{"formula": "low-density non-crystalline InGaZnO4 (mass density 5.24 g/cm³)", "case": "O atom (bonded to 1 In, 1 Ga and 1 Zn; 3.63 Å from the defect) at an O vacancy (charge 0; the missing O was bonded to 2 In and 2 Zn; nearest metals In at 1.8 Å, In at 2.2 Å, Zn at 2.5 Å and Zn at 2.6 Å)", "xc": "HSE06 on r2SCAN geometries", "remark": "such values missed their lab check; a learned potential made the glass", "nuclear quadrupole coupling constant C_Q of ¹⁷O [MHz]": 5.27}